First-principles data

## Zr2TiN3 in No. 11, biaxial ε_∥ = -1%, (010) plane
SevenNet-0 (machine-learned potential) results
average volume per atom: 11 Å³/atom